[DD-PBE0 on HSE06 geometries] zinc-blende gallium arsenide (No. 216), Ti interstitial (Ti_i), charge +1, spin 3/2, about Td symmetry, nucleus: As with 4 Ga at 2.39 to 2.46 Å, 5.02 Å from the atom with the most spin, mean of 4 alike (remark: the isotropic part lacks core polarization): isotropic ⁷⁵As hyperfine coupling a = 10.6 MHz, axial ⁷⁵As hyperfine coupling b (A∥ = a + 2b) = -0.58 MHz